orthorhombic Cd(NH₃)₂B₆O₁₀N₂H₆ [Fdd2] was studied in r2SCAN+rVV10, where its exfoliation energy equals 68.5 meV/Å², its exfoliation energy equals 88 meV/atom, its exfoliation energy without relaxing the layer equals 85.2 meV/Å², its layer ionisation energy equals 3.91 eV and its layer electron affinity equals 0.48 eV.